First-principles data

According to HSE06 on r²SCAN+rVV10 geometries, wurtzite AlN with 8.33% In on the cation sublattice ((0001) film, -2% epitaxial strain, one Al44In4N48 SQS supercell) (remark: this method missed its lab check) has a theoretical electronic band gap (counting any defect levels) of 5.02 eV.

At the optB88-vdW on rev-vdW-DF2 geometries level, an ordered monolayer of the phosphonic acid C10H6F17O3P (R-PO(OH)2 → RPO3H* + H*, R = 1H,1H,2H,2H-perfluorodecyl, H* on a surface anion) on pristine Cu2O(111) (remark: not checked against measurements; a non-stoichiometric surface may be more stable; a small difference, which magnifies errors; at one density or more, a proton has passed between the heads, so the equation gives their average form; at one density or more, includes a rearrangement of the surface; at one density or more, protons moved, so the layer isn't quite the equation's product) shows an energy change per molecule added on taking the packing density from 1.61 to 2.15 per nm² (negative if energy is released) of -3.7 eV.

According to transition-state theory on HSE06-D3(BJ)//r²SCAN+rVV10, the reaction TiCl4 → TiCl3* + Cl* on amorphous HfO2 with 6.7 OH/nm² (1.19 nm² supercell, gas pressure 10 Pa) (remark: r2SCAN+rVV10 missed its lab check on sticking probabilities; a lower path may exist; a proton moves first, over the path's highest saddle; includes a surface proton's move; one patch of a glass that a learned potential made; other bonds change too; the adsorbed molecule has a nearly broken bond) has a decadic logarithm of the rate coefficient in s⁻¹ for reaction out of the adsorbed state at 250 °C of 6.5.

According to r²SCAN-D4//ωB97X-D3(BJ), the gas-phase dissociative ionization e⁻ + Pd(O2CH) → Pd⁺ + O2CH + 2 e⁻ (remark: not checked against measurements) has an Eth (thermochemical, 0 K) of 11.46 eV.

At the r²SCAN ΔSCF on r²SCAN+rVV10 geometries level, a C atom (in C6H18HfN3; bonded to 3 H and N; one of 6 alike) of the adsorbed product of the step S-H* + Hf(NMe2)4 → S-Hf(NMe2)3* + HNMe2 on zinc-blende ZnS(110), with one H2S for each top Zn, a third of them split into SH and H (at a coverage of 0.82/nm²) (remark: its lab check passed, but had no case like this; the surface is metastable, as it has a lower form; the product may have lower forms) shows a C 1s core-level binding energy (CLBE, from the surface's pre-adsorption vacuum level, aligned to one measured peak) of 290.23 eV.

At the r²SCAN+rVV10 level, one Zn atom on free-standing monolayer 1H-MoSe2 with a vacancy of one Mo and all its six Se neighbours (where it lands) shows a net Bader charge of Zn of 0.03 e, a μ_Zn (Hirshfeld) of 0.02 Bohr magnetons, a M_tot of 2 Bohr magnetons and a shortest Zn-Mo distance of 2.99 Å.

At the LDA level, perovskite-structured SrZrO3 (P21/m film in (001) orientation, strained -2% along both in-plane directions, a ≤ b in the pseudocubic basis) (remark: the same calculation in PBEsol on the r2SCAN+rVV10 structure missed its lab check) shows an electronic contribution to the permittivity along a of 4.67, a bb component of the electronic dielectric tensor of 4.64 and an optical dielectric constant along the c axis of 4.70.

According to r²SCAN-D4//ωB97X-D3(BJ), the gas-phase dissociative ionization e⁻ + WO2(OMe)2 → WO(OMe)2⁺ + O + 2 e⁻ (remark: not checked against measurements) has an Eth (thermochemical, 0 K) of 14.29 eV.

At the RPBE ΔSCF on r²SCAN+rVV10 geometries level, an N atom (bonded to N and 2 Ti of the surface) of reacted NF3 (split into N (on N and Ti) and 3 × F (on Ti)) on clean TiN(100) surface (at a coverage of 0.86/nm²) (remark: not checked against measurements; other products may be lower) shows a work-function-corrected N 1s binding energy shift vs. N with 3 bonded F neighbours in NF3 vapour (Φ of the adsorbate-free surface added) of -14.24 eV.

According to r²SCAN, regular O site near the interface between amorphous InGaZn4O7 and amorphous Al2O3 on top of it (0.4 Å into the amorphous Al2O3 from interface 2, total charge +1, reaction: O-H → H on another O, sought towards the channel's middle) (remark: one path at one site in one model; only H's modes are counted; not checked against measurements) has a forward-barrier shift from zero-point motion with hydrogen of -0.149 eV, a zero-point correction to the forward migration or reaction barrier for ²H of -0.105 eV, a zero-point energy correction to the reverse barrier for hydrogen of -0.143 eV, a ZPE correction to the reverse activation energy (D) of -0.101 eV, a ΔZPE of reaction for H of -0.005 eV and a change in reaction energy due to zero-point energy, deuterated of -0.004 eV.

At the binary-encounter-Bethe (BEB) theory on Hartree-Fock orbitals with an ωB97M-V threshold level, gaseous Sb(NMe2) (name: (dimethylamido)antimony) (remark: not checked against measurements; a ground state's spin is unsure) shows a maximum total electron ionization cross section σ_max of 12.6 Å² and an electron energy at the peak of the ionisation cross section of 65 eV.

At the r²SCAN on r²SCAN+rVV10 geometries level, a surface Ru atom (bonded to H and 9 Ru, and to C of the adsorbate; 1.2 Å below the adsorbate-free surface's top heavy atom) beside intact adsorbed RuCp2 on (2×2)-O_hcp/Ru(0001) at θ_O = 0.25 (at a coverage of 0.99/nm²) shows a Bader effective charge of ruthenium in the ground state of 0.05 e and a Bader charge on core-ionised Ru, counting the hole's positive charge of -0.24 e.